{"compound": "B19 MoRh", "method": "r2SCAN", "min. optical phonon freq. at Γ (imag. as negative) [1/cm]": 42.07}
{"compound": "MAX-phase Mn2GaC", "method": "PET-OMat-S (machine-learned potential)", "min. optical phonon freq. at Γ (imag. as negative) [1/cm]": 85.07}